Calculated properties

| Crystal | Symmetry | System | Theory | Result | measured |
|---|---|---|---|---|---|
| marrite (AgPbAsS₃) | - | (001) surface plane, film thickness 10.8 Å | r²SCAN | electron affinity 3.71 eV | - |
| intermetallic NaBaHgBi | #216 | (110) surface plane, film thickness 11.3 Å | r2SCAN+SOC | theoretical Eg (direct) 0.714 eV | - |
| barium gold indium silicide (BaAuIn₂Si) | #107 | neutral silicon-on-gold antisite defect (Si(Au)), 25-atom host supercell | HSE | density of states N(E) averaged over approximately EF ± 0.4 eV 0.271 states/eV per atom | - |
| barium strontium tantalum oxide (Ba₃SrTa₂O₉) | #176 | fluorine incorporated on the oxygen sublattice (F(O)) (5-fold site), on 1 of 18 sublattice sites | r²SCAN | ⟨d⟩ from the doped site to its 2 NNs 2.410 Å; relative change in mean atomic volume -0.209 % | - |
| intermetallic LiSrBi | #62 | - | HSE | theoretical largest eigenvalue gap in the neighborhood of the Fermi level 1.075 eV; theoretical HOMO-LUMO gap 1.075 eV | - |
| intermetallic Hf₂Zr₄CoIn₂ | #38 | - | PET-OMat-S (machine-learned potential) | E_form -0.24 eV atom⁻¹ | - |
| trirutile-type MgBi₂O₆ | - | - | r²SCAN | unit-cell parameter a 4.846 Å; lattice parameter c 9.777 Å | a = 4.826, c = 9.719 Å (trirutile, X-ray diffraction) |
| potassium antimonide (K₃Sb₂) | #15 | - | GGA-PBEsol | E_form -0.39 eV atom⁻¹ | - |